Calculated properties

Formula & Case & Theory & Remark & Result \\
\hline
α-cristobalite SiO2(101) with 4.9 single silanols per nm² & etch step (*O)3Si(OH) + HF(g) + HF(g) → (*O)2SiF(OH) + *OH + HF(g) (HF breaking the Si-O back bond, with a second HF as the proton's relay), 1.63 nm² cell & HSE06-D3(BJ)//r²SCAN+rVV10 & r2SCAN+rVV10 missed its lab check on barriers & intrinsic barrier from the adsorbed state 1.54 eV; E$_{TS}$ − E$_{separated}$ reactants 0.26 eV; E$_{TS}$ − E$_{products}$(ads) 0.75 eV \\
reaction Ru(EtCp)2* → Ru(cyclo[C(CHCH3)CHCHCHCH])(EtCp)* + H* on Ru(10-11) & - & rev-vdW-DF2 & - & carbon-hydrogen distance in the activated complex (bond being broken) 1.46 Å; abs(ν$_{imag}$) at the TS, rigid slab 778 cm⁻¹; q$_{Bader}$(ads) at the TS -0.29 e; ZPVE correction to the forward barrier height -0.16 eV \\
Re(OH)⁻ + OH dissociation channel of gas-phase Re(OH)$_2$⁻ & - & ωB97M-V//ωB97X-D3(BJ) & not checked against measurements; includes a large, rough spin-orbit shift & dissociation energy at 0 K 4.74 eV \\
Al on Zn's site with added H near the interface of amorphous Al2O3 on amorphous InGaZn4O7 & 0.1 Å into the amorphous InGaZn4O7 from interface 1 & HSE06 hybrid DFT & one site in one model; a metastable level; the passivant doesn't stay bonded at the defect; this method missed its lab check & E(+1/0) − E$_V$, with E$_V$ of amorphous InGaZn$_4$O$_7$ 1.27 eV \\
Sc- and F-doped o-ZrO$_2$ (Pca2₁), Sc on 3.12% of cation sites and F on 1.56% of anion sites & zero external stress, single Zr$_{31}$ScO$_{63}$F SQS cell, concerted ferroelectric switching by O migration across the cation layers via Pbcm & DFT (PBEsol) & the same calculation in r2SCAN+rVV10 missed its lab check; real films switch at far lower fields & intrinsic coercive field for forward switching, from the steepest slope of the energy path 14.1 MV/cm; intrinsic switching field from the maximum slope of the energy path, backward 14.1 MV/cm \\
atomic Co adsorbed on Co(0001) & - & optB88-vdW//rev-vdW-DF2 & the same calculation in rev-vdW-DF2 missed its lab check & formation energy relative to Co(s) 0.98 eV \\
polar orthorhombic HfO$_2$ (space group 29) with cation-site Mg at 3.12% and compensating O vacancies on 1.56% of the O sublattice & one Hf$_{31}$MgO$_{63}$ quasi-random supercell as a single-domain (001) film, equibiaxial strain of +3%, Voigt axes set with 1 on the long axis and 3 on the polarization vector counted from the fluorite structure & r²SCAN+rVV10 & not checked against measurements & e33 piezoelectric coefficient -2.37 C/m2; e31 piezoelectric coefficient -3.96 C/m2; e32 piezoelectric coefficient -2.18 C/m2; e15 piezoelectric coefficient -0.78 C/m2; e24 piezoelectric coefficient 0.26 C/m2 \\
interstitial H in amorphous In-Ga-Zn oxide (In:Ga:Zn = 3:1:1) & mean over sites, Fermi level at the conduction band minimum, against ½H2 & r2SCAN meta-GGA & a learned potential made the glass; not checked against measurements; some of its traps are shallow in r2SCAN, and may ionise in a larger cell & E^f (q = -1) 1.08 eV \\